DFT results

## tetragonal MnNiIr6 (P4/mmm)
r²SCAN results
interband ε2 (0.5 eV): 157
interband ε2 (0.75 eV): 100
interband ε2 (1 eV): 65
interband ε2 (1.25 eV): 58
interband ε2 (1.5 eV): 47
interband ε2 (2 eV): 42

## BaTi2As2 (I4/mmm)
r²SCAN results
interband ε2 (0.5 eV): 23
interband ε2 (0.75 eV): 12
interband ε2 (1 eV): 6.4
interband ε2 (1.25 eV): 5.6
interband ε2 (1.5 eV): 6.5
interband ε2 (2 eV): 6.9

## trigonal Sr3Mn2GaO9 (P-3m1)
r2SCAN+U results
interband ε2 (0.5 eV): 5.5
interband ε2 (0.75 eV): 1.4
interband ε2 (1 eV): 0.56
interband ε2 (1.25 eV): 0.23
interband ε2 (1.5 eV): 0.44
interband ε2 (2 eV): 1.7

## Sc2TaPd9 (P4/mmm)
r²SCAN results
interband ε2 (3 eV): 23
interband ε2 (5 eV): 7.2

## tetragonal Sc4FeCo (P4/mmm)
r²SCAN results
interband ε2 (0.5 eV): 19
interband ε2 (0.75 eV): 27
interband ε2 (1 eV): 27
interband ε2 (1.25 eV): 21
interband ε2 (1.5 eV): 25
interband ε2 (2 eV): 14

## Zr2Rh3Au (P-3m1)
r²SCAN results
interband ε2 (0.5 eV): 65
interband ε2 (0.75 eV): 39
interband ε2 (1 eV): 32
interband ε2 (1.25 eV): 28
interband ε2 (1.5 eV): 20
interband ε2 (2 eV): 26

## tetragonal VAl2 (I41/amd)
r²SCAN results
interband ε2 (0.5 eV): 103
interband ε2 (0.75 eV): 57
interband ε2 (1 eV): 42
interband ε2 (1.25 eV): 27
interband ε2 (1.5 eV): 21
interband ε2 (2 eV): 17

## Ca5ScAu6 (Cmmm)
r²SCAN results
interband ε2 (3 eV): 6.4
interband ε2 (5 eV): 5.5